Within r²SCAN+rVV10 with HSE06 band edges, a Fe(111) contact on cubic C(111), fit 4 (remark: this method failed a lab check: a barrier's change between two metals on one substrate) is found to have a Schottky barrier Φ<sub>n</sub> of 4.10 eV and a Schottky barrier Φ<sub>p</sub> of 1.20 eV. In experiments on Fe on C (diamond), the Schottky barrier for holes is 0.54 eV ((001) face, hydrogen-terminated surface, I-V).

the interface of InGaAs (In fraction 0.25) with InAlP (In fraction 0.125) grown on GaAs(001) was studied in HSE06+SOC, where its CBM of In<sub>0.125</sub>Al<sub>0.875</sub>P relative to In<sub>0.25</sub>Ga<sub>0.75</sub>As equals 0.0683 eV, its VBM of In<sub>0.25</sub>Ga<sub>0.75</sub>As relative to In<sub>0.125</sub>Al<sub>0.875</sub>P equals 0.931 eV, its calculated E<sub>g</sub>(In<sub>0.25</sub>Ga<sub>0.75</sub>As) equals 0.950 eV and its calculated E<sub>g</sub>(In<sub>0.125</sub>Al<sub>0.875</sub>P) equals 1.95 eV.

Within HSE06+SOC, GaAs0.0625Sb0.9375/AlAs on In0.49Ga0.51As(001) is found to have a CBM of AlAs relative to GaAs<sub>0.0625</sub>Sb<sub>0.9375</sub> of -0.282 eV, a VBM of GaAs<sub>0.0625</sub>Sb<sub>0.9375</sub> relative to AlAs of 1.29 eV, a calculated E<sub>g</sub>(GaAs<sub>0.0625</sub>Sb<sub>0.9375</sub>) of 0.667 eV and a calculated E<sub>g</sub>(AlAs) of 1.67 eV.

a TmIn<sub>3</sub>(111)/hexagonal GaN(0001)A stack was studied in r²SCAN+rVV10, where its shortest interfacial contact distance equals 2.17 Å and its dipole-induced potential shift at the interface equals 0.390 eV.